First-principles data

Calculations on CTe2 in R-3c with HSE06+D3(BJ) (remark: doubtful: it includes the strain energy of another functional's geometry) yield a formation enthalpy of 1.31 eV/atom.
With DFT-PBEsol, we obtain for U2NiAgSn2 in P-6m2 a formation enthalpy of -0.05 eV/atom.